Crystal, System, Functional, Remark, "E_B(Ge 3d5/2) (adsorbate-free surface E_vac = 0, calibrated to one experimental line) [eV]", Binding energy offset of the germanium 3d5/2 photoemission peak from the substrate's own peak [eV]
"Ge(100)-p(2×2) (clean, buckled dimers)", "surface Ge atom (bonded to 3 Ge, and to C of the adsorbate; 0.4 Å below the adsorbate-free surface's top heavy atom) beside the adsorbed product of the step AlMe2(OiPr) → AlMe(OiPr)* + Me*, at a coverage of 0.78/nm²", PBEsol ΔSCF on r2SCAN+rVV10 geometries, "its lab check passed, but had no case like this; a 3p hole stands in for the 3d one; the product may have lower forms", 33.83, 0.01